Computed values

When columbite-type ZnV2O6 is calculated with r2SCAN meta-GGA, the n(Zn 3d) per atom summed over filled states is 9.9, the mean energy of the filled zinc 3d states measured from the valence band edge is -4.30 eV, the n(V 3d) per atom summed over filled states is 2.9, the mean energy of the filled vanadium 3d states measured from the valence band edge is -3.36 eV, the n(O 2p) per atom summed over filled states is 4.8 and the mean energy of the filled oxygen 2p states measured from the valence band edge is -2.59 eV. When Tl2Sb2OF10 [P2/c] is calculated with r2SCAN meta-GGA, the EFG tensor eigenvalue Vzz for O is 13.0 ×10²¹ V/m², the asymmetry parameter of the electric field gradient at O is 0.53, the unsigned quadrupole coupling constant (QCC) of O is 8.04 MHz and the O NQR frequency ν_NQR (highest line) is 2.30 MHz. When orthorhombic HfMnGa2 [Pnma, no. 62] is calculated with r2SCAN meta-GGA, the magnetization M is 0.26 Bohr magnetons per atom. When Li8TcO6 [R-3] is calculated with r2SCAN meta-GGA, the average Bader volume per Li atom is 2.8 Å3, the average Bader volume per Tc atom is 10.8 Å3 and the average Bader volume per O atom is 15.4 Å3.